| crystal | space group | system | functional | remark | result |
|---|---|---|---|---|---|
| InCoRuSc | #216 | - | PET-OMat-S (machine-learned potential) | - | lowest optical phonon at the zone centre (negative if imaginary) 141.3 cm⁻¹ |
| VRh | Cmmm | +4.5% biaxial strain in the (100) plane | SevenNet-0 (machine-learned potential) | - | lowest optical phonon at the zone centre (negative if imaginary) 86.20 cm⁻¹ |
| Al2ScN3 | #119 | -0.75% [100] uniaxial strain | r2SCAN | - | lowest optical phonon at the zone centre (negative if imaginary) 211.2 cm⁻¹; mean lattice thermal conductivity at 300 K 99.32 W/(m K); lattice thermal conductivity across the c axis at 300 K 123.1 W/(m K); mean lattice thermal conductivity at 300 K with a single isotope of each element 99.40 W/(m K) |
| ZnPtNbLi | #216 | - | LDA | - | lowest optical phonon at the zone centre (negative if imaginary) 190.5 cm⁻¹ |
| Au4SnSiBi4 | Pm | -0.75% biaxial strain in the (001) plane | PBEsol | - | lowest optical phonon at the zone centre (negative if imaginary) 11.89 cm⁻¹ |
| Sn2HfO6 | #162 | - | PBEsol | - | lowest optical phonon at the zone centre (negative if imaginary) 98.09 cm⁻¹; mean electronic relative permittivity 4.673; long-wavelength refractive index (mean over directions) 2.162 |
| Zn2BeSSe2 | #44 | - | PET-OMat-S+D3(BJ) (machine-learned potential) | - | lowest optical phonon at the zone centre (negative if imaginary) 64.57 cm⁻¹; mean lattice thermal conductivity at 300 K 14.49 W/(m K); mean lattice thermal conductivity at 300 K with a single isotope of each element 15.19 W/(m K) |
| EuMn2P2 | P-3m1 | - | PBEsol | - | lowest optical phonon at the zone centre (negative if imaginary) 140.7 cm⁻¹ |
| Ti4O | Pm-3m | on the lattice of Zr4O | HSE06 | - | lowest optical phonon at the zone centre (negative if imaginary) -94.06 cm⁻¹ |
| In3CuNi2 | #65 | - | PBEsol | - | lowest optical phonon at the zone centre (negative if imaginary) 65.51 cm⁻¹; electron-phonon coupling constant λ 0.187; electrons' mean free path at 300 K 17.06 nm |
| Al2Ga2InAs5 | #119 | +3% strain along [110], no Poisson relaxation | PBEsol | - | lowest optical phonon at the zone centre (negative if imaginary) 50.43 cm⁻¹ |
| Nb5Ni | P4/mmm | - | AM05 | - | lowest optical phonon at the zone centre (negative if imaginary) 71.43 cm⁻¹ |
| InAlP2 | P-4m2 | at 0.5 GPa | r2SCAN | - | lowest optical phonon at the zone centre (negative if imaginary) 63.33 cm⁻¹ |
| MgZnCd2Te4 | Cm | -3% biaxial strain in the (010) plane | r2SCAN | - | lowest optical phonon at the zone centre (negative if imaginary) 28.86 cm⁻¹; mean electronic relative permittivity 6.877; long-wavelength refractive index (mean over directions) 2.622 |
| CsBrF2 | #58 | biaxial ε∥ = +1%, (010) plane | PBEsol | - | lowest optical phonon at the zone centre (negative if imaginary) 25.84 cm⁻¹; mean electronic relative permittivity 2.363; long-wavelength refractive index (mean over directions) 1.537 |
| Co2YCaGe2 | #164 | - | PET-OMat-S (machine-learned potential) | doubtful: it relaxed to a cell whose proportions differ from the given one's by over 8% | lowest optical phonon at the zone centre (negative if imaginary) 84.45 cm⁻¹ |
| CdRb2GeS4 | #82 | lattice fixed to that of K2CdGeS4 | PBEsol | - | lowest optical phonon at the zone centre (negative if imaginary) 41.24 cm⁻¹; mean electronic relative permittivity 4.778; long-wavelength refractive index (mean over directions) 2.186; birefringence (extraordinary less ordinary index) -0.115 |
| Hf3ZrN4 | #139 | - | PBEsol | - | lowest optical phonon at the zone centre (negative if imaginary) 115.5 cm⁻¹; resistivity from phonons at 300 K (in the basal plane) 11.14 μΩ cm; resistivity from phonons at 300 K (along c) 13.20 μΩ cm; electron-phonon coupling constant λ 0.703; electrons' mean free path at 300 K 6.071 nm |
| ScPbO2F | #11 | - | r2SCAN | - | lowest optical phonon at the zone centre (negative if imaginary) 70.83 cm⁻¹; mean electronic relative permittivity 4.322; long-wavelength refractive index (mean over directions) 2.079 |
| CuNiIr | #107 | under an applied pressure of 10 GPa | LDA | - | lowest optical phonon at the zone centre (negative if imaginary) 159.0 cm⁻¹ |
| Sr2Se3 | #109 | under an applied pressure of 4 GPa | PET-OMat-S (machine-learned potential) | - | lowest optical phonon at the zone centre (negative if imaginary) 40.27 cm⁻¹ |
| Zr6BSi2 | P-62m | - | PBEsol | - | lowest optical phonon at the zone centre (negative if imaginary) 140.0 cm⁻¹; resistivity from phonons at 300 K (in the basal plane) 122.7 μΩ cm; resistivity from phonons at 300 K (along c) 41.75 μΩ cm; electron-phonon coupling constant λ 0.707; electrons' mean free path at 300 K 2.640 nm |
| Ga2Hf | #63 | - | PET-OMAD-S (machine-learned potential) | - | lowest optical phonon at the zone centre (negative if imaginary) 72.78 cm⁻¹ |
| Pd7Ga | Fm-3m | on the lattice of Pd7Sn | r2SCAN | - | lowest optical phonon at the zone centre (negative if imaginary) 40.41 cm⁻¹; electron-phonon coupling constant λ 0.426; electrons' mean free path at 300 K 4.043 nm |